First-principles data

ZrNi2Ga/β-Ga2O3(100) by DFT (r2SCAN) → interfacial energy per unit area (γ_int) -0.82 J/m²
P-4m2 AlInP2(112) [zincblende (110)] on Pna21 MgGeN2(010) by r2SCAN+rVV10 → ideal work of separation (W_sep) 1.49 J/m², minimum interfacial distance 1.73 angstrom, dipole-induced potential shift at the interface 0.58 eV
4H-SiC covered by amorphous B2Sr2O5 by r2SCAN with hybrid band edges (remark: a learned potential made the glass) → VBO (4H-SiC − B2Sr2O5) 2.858 eV
Hg0.375Zn0.625S0.3125Se0.6875/InP on InP(110) by HSE06+SOC → VBO (Hg0.375Zn0.625S0.3125Se0.6875 − InP) -0.183 eV, calculated E_g(Hg0.375Zn0.625S0.3125Se0.6875) 1.156 eV, calculated E_g(InP) 1.384 eV
Sb in place of N at the interface of Al0.25Ga0.75N on GaN(0001), 2.85×10¹⁴ per cm² by DFT (r2SCAN) → segregation energy E_seg from the GaN interior -0.03 eV, segregation energy E_seg from the Al0.25Ga0.75N interior -0.48 eV, partition energy in Al0.25Ga0.75N relative to GaN 0.46 eV, change in the band offsets of Al0.25Ga0.75N relative to GaN -0.14 eV
Si3Ge(110) [diamond structure (100)]/MgGeP2(100) interface, coincidence cell 2 by hybrid DFT (HSE06) (remark: not checked against measurements) → VBO (Si3Ge − MgGeP2) 0.59 eV, CBO (Si3Ge − MgGeP2) -0.65 eV
Re/SiGe(001) by r2SCAN with HSE06 band edges → Schottky barrier to the conduction band 0.66 eV, Schottky barrier to the valence band 0.38 eV
crystalline Ti3ZrN4 gate on amorphous Al2O3, with 2 O/nm² at the interface by DFT (r2SCAN) (remark: a learned potential made the glass; this method failed its lab check) → effective gate work function φ_m,eff 3.910 eV
CdAs2(100) deposited on Ge2As2Te5(0001) by r2SCAN+rVV10 → ideal work of separation (W_sep) 0.36 J/m², minimum interfacial distance 2.86 angstrom, dipole-induced potential shift at the interface -0.02 eV
PdTe2(0001)/rhombohedral InSe(0001) by r2SCAN+rVV10 with HSE06 band edges (remark: this method failed a lab check: a barrier's change between two metals on one substrate) → Schottky barrier to the conduction band 0.21 eV, Schottky barrier to the valence band 0.92 eV
Al0.0625In0.9375P/Al0.25In0.75P on a (001) InP substrate by HSE06+SOC → CBO (Al0.25In0.75P − Al0.0625In0.9375P) 0.248 eV, VBO (Al0.0625In0.9375P − Al0.25In0.75P) 0.028 eV, calculated E_g(Al0.0625In0.9375P) 1.483 eV, calculated E_g(Al0.25In0.75P) 1.759 eV
crystalline WC gate on amorphous HfO2, with 4.5 O/nm² at the interface by DFT (r2SCAN) (remark: a learned potential made the glass) → work function of the separated electrode 6.183 eV